Simulation summary

crystal  space group  theory  V/N [Å³/atom]
Mo<sub>2</sub>WS<sub>2</sub>Se<sub>4</sub>  Cm  PET-OMAD-S+D3(BJ) (machine-learned potential)  17.9